DLPNO-CCSD(T)/CBS//B3LYP-D4 plus ωB97M-V/SMD solvation run on transformation of Sn(OH)3(OIn(OH)2(H2O)) into InCl(OH)2(H2O) and Sn(OH)4 by reaction with HCl under aqueous conditions, 1 mol dm⁻³ in pure water, undissociated forms, no explicit solvent (remark: checked against only a few measurements) finished: free-energy change ΔG from reactants to products at 25 °C = -86.2 kJ mol⁻¹
PBE0-D3(BJ)/SMD//B3LYP-D4 run on the aqueous reaction H2O2 + Ga(OH)2(OGa(OH)2(H2O))(H2O) → Ga(OH)2(OOH)(H2O) + Ga(OH)3(H2O), undissociated molecules at 1 mol/L in pure water, no explicit solvent (remark: checked against only a few measurements) finished: free-energy change ΔG from reactants to products at 25 °C = 55.0 kJ mol⁻¹
ωB97M-V/SMD//B3LYP-D4 run on the aqueous reaction H2O2 + GeH(GeH3)2(SiH3) → H2O + Ge(OH)(GeH3)2(SiH3), undissociated molecules at 1 mol/L in pure water, no explicit solvent (remark: checked against only a few measurements) finished: free-energy change ΔG from reactants to products at 25 °C = -345.9 kJ mol⁻¹, electronic energy difference ΔE_el (products minus reactants) = -361.6 kJ mol⁻¹
LC-ωPBE-D3(BJ)/SMD//B3LYP-D4 run on aqueous reaction HF + H8O12Si4 (SMILES O[Si]1(O)O[Si](O)(O)O[Si](O)(O)O[Si](O)(O)O1) → Si(OH)3(OSi(OH)2(OSi(OH)2(OSiF(OH)2))), 1 mol dm⁻³ in pure water, undissociated forms, no explicit solvent (remark: checked against only a few measurements; the continuum hydrates HF too weakly) finished: free-energy change ΔG from reactants to products at 25 °C = -10.8 kJ mol⁻¹
ωB97M-V/SMD//B3LYP-D4 run on aqueous process that converts HF + Al(OH)2(NHAl(OH)2(H2O))(H2O) to Al(OH)2(NH2)(H2O) + AlF(OH)2(H2O), 1 mol dm⁻³ in pure water, undissociated forms, no explicit solvent (remark: checked against only a few measurements; the continuum hydrates HF too weakly) finished: free-energy change ΔG from reactants to products at 25 °C = -92.0 kJ mol⁻¹, electronic energy difference ΔE_el (products minus reactants) = -79.5 kJ mol⁻¹
LC-ωPBE-D3(BJ)/SMD//B3LYP-D4 run on the aqueous reaction H2O2 + GeH2(GeH3)2 → H2O + GeH(OH)(GeH3)2, undissociated molecules at 1 mol/L in pure water, no explicit solvent (remark: checked against only a few measurements) finished: free-energy change ΔG from reactants to products at 25 °C = -351.4 kJ mol⁻¹
LC-ωPBE-D3(BJ)/SMD//B3LYP-D4 run on transformation of Mo(O)2(OH)(OMo(O)2(OH)) into Mo(O)2(OH)2 and Mo(O)2(OH)(OOH) by reaction with H2O2 under aqueous conditions, 1 mol dm⁻³ in pure water, undissociated forms, no explicit solvent (remark: checked against only a few measurements) finished: free-energy change ΔG from reactants to products at 25 °C = 24.3 kJ mol⁻¹
r²SCAN-D4/SMD//B3LYP-D4 run on transformation of Br2 plus S(GeH3)(GeH2OH) into SBr(GeH3) plus GeH2Br(OH) under aqueous conditions, 1 mol dm⁻³ in pure water, undissociated forms, no explicit solvent (remark: checked against only a few measurements) finished: free-energy change ΔG from reactants to products at 25 °C = -74.1 kJ mol⁻¹
PBE0-D3(BJ)/SMD//B3LYP-D4 run on transformation of H2O2 plus SiH2(OH)(AsH2) into H2O plus SiH2(OH)(OAsH2) under aqueous conditions, 1 mol dm⁻³ in pure water, undissociated forms, no explicit solvent (remark: checked against only a few measurements) finished: free-energy change ΔG from reactants to products at 25 °C = -366.6 kJ mol⁻¹
ωB97M-V/SMD//B3LYP-D4 run on aqueous reaction H2O2 + H16OSi10 (SMILES O[SiH]1[SiH]2[SiH2][SiH]3[SiH2][SiH]([SiH2]2)[SiH2][SiH]1[SiH2]3) → H2O + H16O2Si10 (SMILES O[SiH]1O[SiH]2[SiH2][SiH]3[SiH2][SiH]([SiH2]2)[SiH2][SiH]1[SiH2]3), 1 mol dm⁻³ in pure water, undissociated forms, no explicit solvent (remark: checked against only a few measurements) finished: free-energy change ΔG from reactants to products at 25 °C = -499.3 kJ mol⁻¹, electronic energy difference ΔE_el (products minus reactants) = -515.8 kJ mol⁻¹
r²SCAN-D4/SMD//B3LYP-D4 run on the aqueous reaction HF + SiH2(OH)(SiH3) → SiH2F(OH) + SiH4, undissociated molecules at 1 mol/L in pure water, no explicit solvent (remark: checked against only a few measurements; the continuum hydrates HF too weakly) finished: free-energy change ΔG from reactants to products at 25 °C = -148.1 kJ mol⁻¹
PBE0-D3(BJ)/SMD//B3LYP-D4 run on transformation of HF plus Ti(OH)3(OTiF3) into TiF4 plus Ti(OH)4 under aqueous conditions, 1 mol dm⁻³ in pure water, undissociated forms, no explicit solvent (remark: checked against only a few measurements; the continuum hydrates HF too weakly) finished: free-energy change ΔG from reactants to products at 25 °C = -8.9 kJ mol⁻¹
LC-ωPBE-D3(BJ)/SMD//B3LYP-D4 run on transformation of Si(OH)(CH3)(OSiH3)2 plus H2O into CH4 plus Si(OH)2(OSiH3)2 under aqueous conditions, 1 mol dm⁻³ in pure water, undissociated forms, no explicit solvent (remark: checked against only a few measurements) finished: free-energy change ΔG from reactants to products at 25 °C = -90.8 kJ mol⁻¹
ωB97M-V/C-PCM//B3LYP-D4 run on aqueous process that converts HCl + Sc(OH)2(NHSc(OH)2(H2O))(H2O) to Sc(OH)2(NH2)(H2O) + ScCl(OH)2(H2O), 1 mol dm⁻³ in pure water, undissociated forms, no explicit solvent (remark: checked against only a few measurements) finished: free-energy change ΔG from reactants to products at 25 °C = -115.3 kJ mol⁻¹
LC-ωPBE-D3(BJ)/SMD//B3LYP-D4 run on the aqueous reaction SiF3(SnH3) + H2O → SiF3(OH) + SnH4, undissociated molecules at 1 mol/L in pure water, no explicit solvent (remark: checked against only a few measurements) finished: free-energy change ΔG from reactants to products at 25 °C = -88.4 kJ mol⁻¹
r²SCAN-D4/SMD//B3LYP-D4 run on the aqueous reaction HBr + Mo(O)2(OH)(OMo(O)2(OH)) → Mo(O)2Br(OH) + Mo(O)2(OH)2, undissociated molecules at 1 mol/L in pure water, no explicit solvent (remark: checked against only a few measurements) finished: free-energy change ΔG from reactants to products at 25 °C = -15.0 kJ mol⁻¹
LC-ωPBE-D3(BJ)/SMD//B3LYP-D4 run on aqueous process that converts HF + In(OH)2(OIn(OH)2(H2O))(H2O) to InF(OH)2(H2O) + In(OH)3(H2O), 1 mol dm⁻³ in pure water, undissociated forms, no explicit solvent (remark: checked against only a few measurements; the continuum hydrates HF too weakly) finished: free-energy change ΔG from reactants to products at 25 °C = -12.0 kJ mol⁻¹
ωB97M-V/SMD//B3LYP-D4 run on the aqueous reaction H3PO4 + SiF(OH)3 → HF + Si(OH)3(OP(O)(OH)2), undissociated molecules at 1 mol/L in pure water, no explicit solvent (remark: checked against only a few measurements; the continuum hydrates HF too weakly) finished: free-energy change ΔG from reactants to products at 25 °C = 41.6 kJ mol⁻¹, electronic energy difference ΔE_el (products minus reactants) = 28.7 kJ mol⁻¹
ωB97M-V/SMD//B3LYP-D4 run on aqueous reaction H2O + [SiH(OH)(BH3)(SiH3)]⁻ → [Si(OH)2(BH3)(SiH3)]⁻ + H2, 1 mol dm⁻³ in pure water, undissociated forms, no explicit solvent (remark: checked against only a few measurements) finished: free-energy change ΔG from reactants to products at 25 °C = -75.2 kJ mol⁻¹, electronic energy difference ΔE_el (products minus reactants) = -64.9 kJ mol⁻¹
ωB97M-V/C-PCM//B3LYP-D4 run on aqueous reaction H4F2O3Si3 (SMILES F[Si]1(F)O[SiH2]O[SiH2]O1) + H3PO4 → SiF2(OP(O)(OH)2)(OSiH2OSiH2OH), 1 mol dm⁻³ in pure water, undissociated forms, no explicit solvent (remark: checked against only a few measurements) finished: free-energy change ΔG from reactants to products at 25 °C = 16.4 kJ mol⁻¹
r²SCAN-D4/SMD//B3LYP-D4 run on solution-phase process CH3C(O)OOH + [SiH2(OH)(BH3)]⁻ → CH3COOH + [SiH2(OH)(OBH3)]⁻ (solvent: water), 1 mol dm⁻³ in pure water, undissociated forms, no explicit solvent (remark: checked against only a few measurements) finished: free-energy change ΔG from reactants to products at 25 °C = -462.4 kJ mol⁻¹
PBE0-D3(BJ)/SMD//B3LYP-D4 run on aqueous reaction H3PO4 + H8O7Si5 (SMILES O[Si]12O[SiH2]O[SiH](O[SiH2]O1)O[SiH2]O2) → H11O11PSi5 (SMILES O=P(O)(O)O[Si]1(O)O[SiH2]O[SiH](O[SiH2]O)O[SiH2]O1), 1 mol dm⁻³ in pure water, undissociated forms, no explicit solvent (remark: checked against only a few measurements) finished: free-energy change ΔG from reactants to products at 25 °C = 12.4 kJ mol⁻¹
PBE0-D3(BJ)/SMD//B3LYP-D4 run on aqueous reaction Si(OH)3(N(CH3)2) + H3PO4 → CH3(NHCH3) + Si(OH)3(OP(O)(OH)2), 1 mol dm⁻³ in pure water, undissociated forms, no explicit solvent (remark: checked against only a few measurements) finished: free-energy change ΔG from reactants to products at 25 °C = -53.9 kJ mol⁻¹
ωB97M-V/C-PCM//B3LYP-D4 run on the aqueous reaction H2O + Ti(OH)3(OHf(OH)3) → Hf(OH)4 + Ti(OH)4, undissociated molecules at 1 mol/L in pure water, no explicit solvent (remark: checked against only a few measurements) finished: free-energy change ΔG from reactants to products at 25 °C = 9.1 kJ mol⁻¹
LC-ωPBE-D3(BJ)/SMD//B3LYP-D4 run on transformation of SiH3F plus H2O into SiH2F(OH) plus H2 under aqueous conditions, 1 mol dm⁻³ in pure water, undissociated forms, no explicit solvent (remark: checked against only a few measurements) finished: free-energy change ΔG from reactants to products at 25 °C = -81.3 kJ mol⁻¹
ωB97M-V/SMD//B3LYP-D4 run on transformation of Ti(OH)3(OTiF(OH)2) into TiF(OH)2(OOH) and Ti(OH)4 by reaction with H2O2 under aqueous conditions, 1 mol dm⁻³ in pure water, undissociated forms, no explicit solvent (remark: checked against only a few measurements) finished: free-energy change ΔG from reactants to products at 25 °C = 6.6 kJ mol⁻¹, electronic energy difference ΔE_el (products minus reactants) = 22.5 kJ mol⁻¹
ωB97M-V/SMD//B3LYP-D4 run on aqueous reaction H3PO4 + Sc(OH)2(NHSc(OH)2(H2O))(H2O) → Sc(OH)2(OP(O)(OH)2)(H2O) + Sc(OH)2(NH2)(H2O), 1 mol dm⁻³ in pure water, undissociated forms, no explicit solvent (remark: checked against only a few measurements) finished: free-energy change ΔG from reactants to products at 25 °C = -106.3 kJ mol⁻¹, electronic energy difference ΔE_el (products minus reactants) = -105.1 kJ mol⁻¹
ωB97M-V/C-PCM//B3LYP-D4 run on transformation of H2O plus Ge(OH)3(NHGeH3) into GeH3(NH2) plus Ge(OH)4 under aqueous conditions, 1 mol dm⁻³ in pure water, undissociated forms, no explicit solvent (remark: checked against only a few measurements) finished: free-energy change ΔG from reactants to products at 25 °C = -17.0 kJ mol⁻¹
ωB97M-V/C-PCM//B3LYP-D4 run on the aqueous reaction H3PO4 + SiH(OH)(SiH3)2 → P(O)(OH)2(OSiH(OH)(SiH3)) + SiH4, undissociated molecules at 1 mol/L in pure water, no explicit solvent (remark: checked against only a few measurements) finished: free-energy change ΔG from reactants to products at 25 °C = -107.5 kJ mol⁻¹
LC-ωPBE-D3(BJ)/SMD//B3LYP-D4 run on the aqueous reaction Si(NH2)3(NHSiH3) + H2O → SiH3(NH2) + Si(OH)(NH2)3, undissociated molecules at 1 mol/L in pure water, no explicit solvent (remark: checked against only a few measurements) finished: free-energy change ΔG from reactants to products at 25 °C = -35.9 kJ mol⁻¹
DLPNO-CCSD(T)/CBS//B3LYP-D4 plus ωB97M-V/SMD solvation run on the aqueous reaction H3PO4 + Ti(OH)3(OTiF3) → TiF3(OP(O)(OH)2) + Ti(OH)4, undissociated molecules at 1 mol/L in pure water, no explicit solvent (remark: checked against only a few measurements) finished: free-energy change ΔG from reactants to products at 25 °C = 33.1 kJ mol⁻¹
ωB97M-V/C-PCM//B3LYP-D4 run on the aqueous reaction HF + Zn(OH)(OIn(OH)2(H2O))(H2O)2 → InF(OH)2(H2O) + Zn(OH)2(H2O)2, undissociated molecules at 1 mol/L in pure water, no explicit solvent (remark: checked against only a few measurements) finished: free-energy change ΔG from reactants to products at 25 °C = 39.4 kJ mol⁻¹